Simulation summary

| formula | system | method | remark | binding energy of occupied level 9 (counted from the highest, with levels of like energy grouped) [eV] | binding energy of occupied level 10 (counted from the highest, with levels of like energy grouped) [eV] | binding energy of occupied level 11 (counted from the highest, with levels of like energy grouped) [eV] |
|---|---|---|---|---|---|---|
| gaseous BMe3(PH3) | name: trimethyl(phosphine)boron | G0W0@ωB97X-D3(BJ)//ωB97X-D3(BJ) | not checked against measurements | 21.3 | 21.8 | 22.9 |